| formula | space group | theory | remark | electron effective mass [m_0] |
|---|---|---|---|---|
| monoclinic Ag2 Au1 F6 Ga1 | C2/m | DFT-LDA | - | 0.89 |
| rhombohedral Be1 Bi1 O3 | R3 | r²SCAN | - | 2.44 |
| tetragonal Ag1 Mg1 O4 V1 | I-4 | GGA-PBEsol | - | 1.28 |
| tetragonal B1 Li2 O4 Sc1 | I-4 | r²SCAN | - | 1.20 |
| K2Li4PSb | Pmm2 | r²SCAN | - | 0.31 |
| rhombohedral strontium nitride fluoride (Sr2NF) | R-3m | DFT-LDA | doubtful | 0.56 |
| tetragonal Cl1 F1 Rb1 | I4/mmm | GGA-PBEsol | - | 1.46 |
| rhombohedral Au1 S2 Sc1 | R-3m | AK13 | - | 0.49 |
| orthorhombic Hf1 Se4 Sr2 | Pbam | r²SCAN | - | 0.54 |
| InAlSe3 | Cc | rev-vdW-DF2 | - | 0.17 |
| monoclinic O6 Pb1 Sn1 Sr2 | P21/c | rev-vdW-DF2 | - | 0.53 |
| rhombohedral Al1 In4 Sb5 | R3m | HSE | - | 0.03 |
| trigonal Cs1 F6 Ge1 Li1 | P312 | HISS | - | 0.59 |
| trigonal Ga7 In1 S2 Se6 | P3m1 | rVV10 | - | 0.08 |
| rhombohedral Ir1 La6 O12 | R-3 | vdW-DF-cx | doubtful | 2.96 |
| RbLiCdTe2 | I-4m2 | M11-L | - | 0.27 |
| cubic Mg3 Si2 Sr1 | Pn-3m | LMBJ | doubtful: the gap is so narrow that the bands may be inverted | 0.18 |
| Sc5Ga3N8 | P4mm | GGA-PBEsol | doubtful | 0.24 |
| rhombohedral F6 Pd1 Sr1 | R-3m | r²SCAN | doubtful | 1.55 |
| monoclinic C1 O8 Si3 | C2 | MS-PBEl | - | 0.59 |
| rhombohedral Cd2 Mg1 Te4 Zn1 | R3m | TASK | - | 0.16 |
| rhombohedral Al2 Bi1 Na1 O6 | R3 | DFT-LDA | - | 0.35 |
| BeCdGeO4 | I-4 | r2SCAN+D3(BJ) | - | 0.34 |
| HfPdGe | F-43m | MS2 | - | 0.61 |